Simulation summary

compound	symmetry	case	functional	remark	result
Mg2CoZn3	R-3m	neutral Co vacancy, 24-atom cell	DFT-r2SCAN	-	mean outward shift of the defect site's first shell of neighbours -0.008 Å; largest shift of a host atom 0.083 Å
triclinic Sr2CaIn2As4	P-1	point defect In_As^{×} (next to 1 Ca, 3 In and 3 Sr), 36-site supercell	DFT-r2SCAN	-	mean outward shift of the defect site's first shell of neighbours 0.025 Å; largest shift of a host atom 0.574 Å
Nb2MoRu	P4/mmm	neutral Ru-on-Mo antisite, 32-atom cell	DFT-r2SCAN	-	mean outward shift of the defect site's first shell of neighbours 0.009 Å; largest shift of a host atom 0.025 Å
monoclinic ScCu9Al2	C2/m	point defect V_Cu^{×} (7-fold site), 36-site supercell	DFT-r2SCAN	doubtful: a label or description may not fit the structure that was computed	mean outward shift of the defect site's first shell of neighbours -0.378 Å; largest shift of a host atom 2.085 Å
tetragonal ScPtAg	P4/nmm	point defect V_Sc^{×}, 24-site supercell	DFT-r2SCAN	-	mean outward shift of the defect site's first shell of neighbours -0.148 Å; largest shift of a host atom 0.404 Å
tetragonal La2AsTe	P4/mmm	point defect Te_As^{×}, 32-site supercell	DFT-r2SCAN	-	mean outward shift of the defect site's first shell of neighbours 0.151 Å; largest shift of a host atom 0.164 Å
tetragonal Ca8Sb5Te	I-4	point defect V_Sb^{×} (site 1 of 2), 28-site supercell	DFT-r2SCAN	-	mean outward shift of the defect site's first shell of neighbours 0.126 Å; largest shift of a host atom 0.185 Å
rhombohedral ordered Sc0.25In0.5Al0.25N	R-3m	point defect Al_In^{×}, 32-site supercell	DFT-r2SCAN	-	mean outward shift of the defect site's first shell of neighbours -0.134 Å; largest shift of a host atom 0.146 Å
Y2Sc5InN8	C2/m	neutral N vacancy (next to 3 Sc and 3 Y), 32-atom cell	DFT-r2SCAN	-	mean outward shift of the defect site's first shell of neighbours 0.078 Å; largest shift of a host atom 0.121 Å
Ta4Mn5Al	P4/mmm	neutral Al vacancy, 40-atom cell	DFT-r2SCAN	doubtful: the reference from which the result counts may be unsound	mean outward shift of the defect site's first shell of neighbours -0.052 Å; largest shift of a host atom 0.134 Å
orthorhombic BaO2	Cmce	point defect V_Ba^{×} (site 1 of 2), 24-site supercell	DFT-r2SCAN	-	mean outward shift of the defect site's first shell of neighbours 0.168 Å; largest shift of a host atom 0.279 Å
orthorhombic V5Ru6Si	Cmmm	point defect v_V^{×} (next to 8 Ru and 6 V), 36-site supercell	DFT-r2SCAN	-	mean outward shift of the defect site's first shell of neighbours -0.049 Å; largest shift of a host atom 0.111 Å
Ga3NP2	Imm2	neutral Ga-on-P antisite, 30-atom cell	DFT-r2SCAN	-	mean outward shift of the defect site's first shell of neighbours 0.053 Å; largest shift of a host atom 0.226 Å
orthorhombic In5Bi2Te	Fmm2	point defect V_In^{×} (next to 4 In and 1 Te), 32-site supercell	DFT-r2SCAN	-	mean outward shift of the defect site's first shell of neighbours -0.095 Å; largest shift of a host atom 0.262 Å
orthorhombic Sr2HgP2	Cmc21	point defect V_Sr^{×} (9-fold site), 30-site supercell	DFT-r2SCAN	doubtful: the result may have an error that comes from the set-up or the analysis	mean outward shift of the defect site's first shell of neighbours -0.114 Å
trigonal TaWSe3Te	P3m1	point defect Te_W^{×} (next to 6 Se), 36-site supercell	r2SCAN+rVV10	-	mean outward shift of the defect site's first shell of neighbours 0.218 Å; largest shift of a host atom 0.287 Å
tetragonal RhPd8	I4/mmm	point defect V_Pd^{×} (next to 11 Pd and 1 Rh), 27-site supercell	DFT-r2SCAN	-	mean outward shift of the defect site's first shell of neighbours -0.046 Å; largest shift of a host atom 0.069 Å
tetragonal Nb2Ru3In	P4/mmm	point defect Ru_In^{×}, 24-site supercell	DFT-r2SCAN	-	mean outward shift of the defect site's first shell of neighbours -0.009 Å; largest shift of a host atom 0.220 Å
monoclinic In4NAs3	P21	point defect V_As^{×} (site 1 of 3), 32-site supercell	DFT-PBEsol	-	mean outward shift of the defect site's first shell of neighbours -0.417 Å; largest shift of a host atom 0.873 Å
tetragonal Hf2Ni9Sn	P4/mmm	point defect V_Sn^{×}, 48-site supercell	DFT-PBEsol	-	mean outward shift of the defect site's first shell of neighbours -0.088 Å; largest shift of a host atom 0.095 Å
HfMn3Pt12	P4/mmm	neutral Pt vacancy (site 3 of 5), 32-atom cell	DFT-r2SCAN	-	mean outward shift of the defect site's first shell of neighbours -0.029 Å; largest shift of a host atom 0.050 Å
tetragonal Y2IrNi	P4/mmm	point defect Ir_Ni^{×}, 32-site supercell	DFT-r2SCAN	-	mean outward shift of the defect site's first shell of neighbours 0.003 Å; largest shift of a host atom 0.013 Å
monoclinic ordered Sn0.25Si0.75O2	C2	point defect V_Si^{×} (site 1 of 2), 24-site supercell	DFT-r2SCAN	-	mean outward shift of the defect site's first shell of neighbours -0.229 Å; largest shift of a host atom 0.591 Å
trigonal YNb3Fe8	P3m1	point defect V_Nb^{×} (next to 12 Fe and 4 Nb), 36-site supercell	DFT-r2SCAN	-	mean outward shift of the defect site's first shell of neighbours -0.047 Å; largest shift of a host atom 0.320 Å
Pd6InSb	P-6m2	neutral Pd vacancy (site 1 of 2), 24-atom cell	DFT-r2SCAN	-	mean outward shift of the defect site's first shell of neighbours -0.037 Å; largest shift of a host atom 0.093 Å
tetragonal Mg4Pt5Al	P4/mmm	point defect Pt_Mg^{×} (site 1 of 2), 40-site supercell	DFT-r2SCAN	-	mean outward shift of the defect site's first shell of neighbours 0.017 Å; largest shift of a host atom 0.039 Å
tetragonal RbKMgH4	I4mm	point defect V_K^{×}, 63-site supercell	DFT-PBEsol	-	mean outward shift of the defect site's first shell of neighbours 0.143 Å; largest shift of a host atom 0.207 Å
Ga6AlP6As	R3m	neutral Ga vacancy (site 3 of 6), 42-atom cell	DFT-r2SCAN	-	mean outward shift of the defect site's first shell of neighbours -0.176 Å; largest shift of a host atom 0.307 Å
tetragonal BaPt2P2	I4/mmm	point defect V_Ba^{×}, 25-site supercell	DFT-r2SCAN	-	mean outward shift of the defect site's first shell of neighbours -0.044 Å; largest shift of a host atom 0.223 Å
trigonal Cd5HgS3Se3	P3m1	point defect V_Se^{×} (next to 1 Cd and 3 Hg), 48-site supercell	DFT-HSE06	-	mean outward shift of the defect site's first shell of neighbours -0.293 Å; largest shift of a host atom 0.591 Å
triclinic ordered Mg0.125Zn0.875S0.5Se0.5	P1	point defect V_Se^{×} (site 2 of 4), 32-site supercell	DFT-r2SCAN	-	mean outward shift of the defect site's first shell of neighbours -0.268 Å; largest shift of a host atom 0.806 Å
monoclinic Pd3AuTe8	C2/m	point defect Te_Pd^{×} (site 1 of 2), 36-site supercell	DFT-r2SCAN	-	mean outward shift of the defect site's first shell of neighbours 0.289 Å; largest shift of a host atom 0.326 Å